DFT results

crystal  space group  functional  computed band-gap energy [eV]
NbMo<sub>2</sub>  #63  OFR2  0.00
ordered CsIn<sub>0.5</sub>Ga<sub>0.5</sub>Se<sub>2</sub>  #5  RS-DDH  3.88
ordered BeS<sub>0.5</sub>Se<sub>0.5</sub>  #115  DD-r2SCANH  3.96
AgSe2O5  C2/c  HISS  0.00